DFT results

crystal & symmetry & case & functional & theoretical energy of the lowest unoccupied state relative to the highest occupied state [eV] \\
\hline
In5NAs4 & I-4 & Hg substituting for In (next to 4 As), 1 in 20 & HSE06 & 0.000 \\